{"compound": "LiCuSc2Te4", "space_group": "I-42m", "method": "PBEsol", "ΔH_f [eV per atom]": -0.75}
{"compound": "Ti4Pt4Si3Ge", "space_group": "P-43m", "method": "r2SCAN", "ΔH_f [eV per atom]": -1.05}
{"compound": "Hf3VP4", "space_group": "#156", "method": "r2SCAN", "ΔH_f [eV per atom]": -1.26}
{"compound": "Sr3PbTe4", "space_group": "#47", "method": "PBEsol", "ΔH_f [eV per atom]": -1.39}